Computed values

## In-Ga-Zn oxide (amorphous, 1:1:2 metal atomic ratio), O atom (of a hydroxyl; neighbours Zn at 1.91 Å (which has 4 O), Zn at 2.05 Å (5 O); H at 0.966 Å; 0.97 Å from the defect) at interstitial H (charge -1; as a hydroxyl; nearest metals Zn at 2.5 Å, Zn at 2.6 Å, Ga at 2.9 Å, In at 3.4 Å and Ga at 3.5 Å)
r2SCAN ΔSCF results
remark: a learned potential made the glass; metals trap two of the electrons, and in HSE06 such forms are almost never as stable as charge +1; without the cell's charged background, about 0.2 eV higher per unit of positive charge
O 1s BE shift vs. mean O BE of the defect-free film: 1.36 eV